DFT results

Formula  Space group  Method  Remark  Total energy with respect to the Pna21 structure [meV atom⁻¹]
MgSiN2  R-3m  r2SCAN  doubtful: it includes the strain energy of another functional's geometry  297.3